DFT-r2SCAN predicts that Sn at the Σ3 (112)[1-10] symmetric tilt grain boundary (coherent twin) in bcc Mo (substituting for Mo, 1.37 solute atoms per nm²) has a minimum Sn-Mo distance of 2.80 Å, a net atomic charge of the Sn solute from Bader analysis of -0.24 e and an expansion normal to the boundary relative to the clean boundary of 0.04 Å.